GGA-PBE gives chalcopyrite LiInSe2 in I-42d a cell volume per atom of 27.0 Å^3/atom.

MACE-MPA-0 (machine-learned potential) gives O₉Pb₃Ti₂Zr in No. 65 a cell volume per atom of 13.4 Å^3/atom.